Calculations on a F_i center in ordered Hf0.5Zr0.5O2 (P21) (ordered alloy) with DD-RSH-CAM (remark: the guest may have taken a host atom's site; this charge state isn't settled) yield a d_min(F–Zr), q = +3 of 2.20 angstrom.